DFT results

Task: estimate the PBEsol+D3(BJ) result for tetragonal CaCs2Cl2I2 (I4/mmm, no. 139).
Answer: elastic constant C13 6.33 GPa, elastic constant C33 41.43 GPa, elastic constant C44 1.01 GPa, Poisson's ratio (Hill average) 0.358, longitudinal speed of sound in a polycrystal 2.734 km/s and transverse speed of sound in a polycrystal 1.285 km/s

Task: estimate the DFT-PBEsol result for rhombohedral Bi2CuCs5 (R-3m, no. 166).
Answer: elastic constant C13 3.95 GPa, elastic constant C33 32.41 GPa, elastic constant C44 2.57 GPa, Poisson's ratio (Hill average) 0.345, longitudinal speed of sound in a polycrystal 1.877 km/s and transverse speed of sound in a polycrystal 0.913 km/s

Task: estimate the DFT-PBEsol result for tetragonal ZnNiY2 (P4/mmm, no. 123).
Answer: elastic constant C13 55.48 GPa, elastic constant C33 117.4 GPa, elastic constant C44 33.92 GPa, Poisson's ratio (Hill average) 0.302, longitudinal speed of sound in a polycrystal 4.518 km/s and transverse speed of sound in a polycrystal 2.406 km/s

Q: What does DFT (r2SCAN) give for hexagonal Co3Rh (P63/mmc, no. 194)?
A: The elastic constant C13 is 147.4 GPa, the elastic constant C33 is 414.0 GPa, the elastic constant C44 is 85.24 GPa, the largest spin moment on one atom is 2.005 μB, the Poisson's ratio (Hill average) is 0.332 and the longitudinal speed of sound in a polycrystal is 5.908 km/s.